r2SCAN+rVV10 gives a freestanding (001)-oriented monoclinic ZrO2 (P21/c) thin film with a thickness of 6 cation layers (after adsorption of 2 HCl per 27 Å² on each of the two surfaces) (remark: not checked against measurements) a mean QTAIM charge of the cations in cation plane 1 from the surface (top and bottom averaged) of 2.64 e, a mean QTAIM charge of the cations in cation plane 2 from the surface (top and bottom averaged) of 2.67 e and a mean QTAIM charge of the cations in cation plane 3 from the surface (top and bottom averaged) of 2.67 e. ωB97M-V//ωB97X-D3(BJ) predicts that ion-pair production in the gas phase (e + PdO(OH) → Pd(OH)⁺ + O⁻ + e) (remark: not checked against measurements; unsure, as CCSD(T) disagrees) has an E_th (thermochemical, 0 K) of 9.98 eV. ωB97M-V//r2SCAN+rVV10 predicts that the reaction N-H* + HfCl4 → N-HfCl3* + HCl at a full inhibitor layer of 1,2-ethanedithiol (bound by ethanedithiol + NH2* → C2H5S2* + NH3; 3.4 per nm²) on amorphous Si3N4 with 4.3 NH2 and 4.3 NH per nm² (1.16 nm² cell) (remark: not checked against measurements; its edge-sharing tetrahedra may be unusually reactive; one patch of a glass that a learned potential made; the reference layer relaxed to a lower form; the slab has a lower form) has an overall reaction energy, separated reactants to separated products of 0.16 eV. r²SCAN predicts that Mg replacing Hf adjacent to N replacing O (MgHf–NO) in ordered Hf0.5Zr0.5O2 in Pc (polar orthorhombic phase, alternating Hf/Zr (001) layers, charge state -1, O site coordinated by 2 Hf (2.04–2.14 Å) and 1 Zr (2.17 Å)) (remark: such values missed their lab check) has an O 1s BE(defective) − BE(pristine), initial state only, single atom, higher-valued of 2 kinds of site at 3.1 Å from the defect centre of -0.28 eV, an O 1s XPS binding energy shift from the pristine host (initial-state approximation, one atom 3.4 Å away from the defect center) of -0.25 eV, an O 1s XPS binding energy shift from the pristine host (initial-state approximation, one atom 3.7 Å away from the defect center) of 0.07 eV and an O 1s XPS binding energy shift from the pristine host (initial-state approximation, one atom 4.0 Å away from the defect center) of -0.29 eV. r2SCAN+rVV10 gives polar orthorhombic (Pca21) ZrO2 with Y on 6.25% of the cation sites and Ta on 6.25% of the cation sites ((001)-oriented film at -2% epitaxial strain, biaxial, one Zr28Y2Ta2O64 special quasirandom structure, uniform switching in which polar layers become spacers and vice versa) a transition-state volume per cation of 33.14 Å³ and a calculated energy gap (at the transition state) of 4.23 eV. HSE06-D3(BJ)//r2SCAN+rVV10 predicts that the reaction C4H10O3P* + H2 → BuPO3H2 + H* at a full inhibitor layer of butylphosphonic acid (bound by BuPO3H2 + OH* → PC4H10O3* + H2O; 5.6 per nm²) on Cu2O(100) with 5.6 bridging OH/nm² (model of native copper oxide) (surface cell area 1.43 nm²) (remark: r2SCAN+rVV10 missed its lab check on layers' densities and losses; a higher saddle may lie on the way; a lower path may exist) has a transition-state energy relative to the separated reactants of 1.63 eV and a highest energy barrier from a minimum lying on the path itself of 0.80 eV. r2SCAN+rVV10 predicts that the reaction SiHCl3(g) → SiHCl2* + Cl* (dissociative adsorption; SiHCl2 goes to the C atom and Cl to the Si atom) at two bonded surface atoms (bare Si and bare C) on 4H-SiC (11-20) surface with the remaining sites H-covered (1.07 nm² supercell) has a r(Si-C), bond formed, in the product geometry of 1.93 Å and a r(Cl-Si), bond formed, in the product geometry of 2.09 Å. transition-state theory on r2SCAN+rVV10 gives the reaction [C4H4N]* + HfCp(NMe2)3 → NMe2* + [C4H4N]Hf(C5H5)(NMe2)2 (HfCp(NMe2)3 = (cyclopentadienyl)tris(dimethylamido)hafnium) at a full inhibitor layer of pyrrole (bound by pyrrole + OH* → C4H4N* + H2O; 3.3 per nm²), less one molecule per cell, on a-HfO2 with a surface OH coverage of 6.7 per nm² (1.19 nm² surface unit cell, gas-phase pressure of 10 Pa) (remark: not checked against measurements; from a constrained structure, not a true saddle; one patch of a glass that a learned potential made; with estimated vibrations) an E_a(from adsorbed state, 250 °C) in the Arrhenius rate law of 1.18 eV, a log10 of the forward prefactor in s⁻¹ at 250 °C, with the adsorbed state as the initial state of 10.4, a log10 of the first-order rate constant for reaction of the adsorbed species, in s⁻¹, at 250 °C of -1.0, a log10 of the reverse rate constant in s⁻¹ at 250 °C of 2.5 and a log10 γ (γ = reaction probability per collision) at 250 °C of -7.9.